Computed values

## rhombohedral ZnGeN2 [R3m]
DFT (PBEsol) results
lowest optical phonon frequency at Γ (imaginary shown as negative): 120.1 cm-1